crystal; symmetry; method; energy of mixing from Sr and Mg in the P63/mmc structure [meV/atom]
Sr7Mg; P-6m2, hexagonal; r2SCAN meta-GGA; 50.91
SrMg3; P63/mmc, hexagonal; DFT (PBE); -16.16